First-principles data

DFT (r2SCAN) predicts that Ta at the Ir(111)/3C-SiC(111) coincidence interface with Si-terminated SiC (solute coverage 1 atom per 0.77 nm², 4:3 coincidence cell, 30° rotation, SiC strained 1.9% and 1.9%) (remark: not checked against measurements; an idealized interface, with no sites tried inside the SiC) has a segregation energy at the most stable site, relative to a substitutional site in bulk Ir (negative = favorable segregation) of -0.18 eV.

DFT (r2SCAN) predicts that Ta at the coincidence interface of Ir(111) with bcc Ta(110) (substituting on the most compressed Ir site, one solute atom per 0.77 nm², matched at 6:5 surface cells, rotated by 19.5°, Ta strained by 0.8% and -1.3%) (remark: not checked against measurements; an idealized interface, with no sites tried inside the Ta) has a segregation energy from substitutional solution in bulk iridium (negative when the solute is bound) of 0.14 eV.

DFT (r2SCAN) gives Nb-doped Ir Σ5 (310)[001] symmetric tilt grain boundary (fcc) (solute on the Ir site 1.8 Å away from the interface plane, boundary area of 0.94 nm² per solute atom) (remark: this method missed its lab check) a segregation energy from substitutional solution in bulk iridium (negative when the solute is bound) of 0.21 eV.

DFT (r2SCAN) gives Ag at the coincidence interface of Ir(111) with O-terminated α-quartz SiO2(0001) (substituting on the most open Ir site, one solute atom per 0.83 nm², matched at 13:4 surface cells, rotated by 13.9°, SiO2 strained by -0.4% and -0.4%) (remark: not checked against measurements; an idealized interface, with no sites tried inside the SiO2; the partner has distorted) a segregation energy from substitutional solution in bulk iridium (negative when the solute is bound) of -1.73 eV.

DFT (r2SCAN) predicts that Mo at the Ir(111)/N-terminated wurtzite AlN(000-1) coincidence interface (solute on the most compressed Ir site, one per 0.77 nm², 4:3 cell match, 30° rotation, AlN strain 1% and 1%) (remark: not checked against measurements; an idealized interface, with no sites tried inside the AlN) has a segregation energy from substitutional solution in bulk iridium (negative when the solute is bound) of -0.04 eV.

DFT (r2SCAN) gives Al at the coherent Ir(111)/Ru(0001) interface (Ir site, d = 1.1 Å from interface, 0.77 nm²/solute atom, surface cells 1:1, twist θ = 0°, ε(Ru) = 0.5% and 0.5%) (remark: not checked against measurements; an idealized interface, with no sites tried inside the Ru) a segregation energy from substitutional solution in bulk iridium (negative when the solute is bound) of 0.47 eV.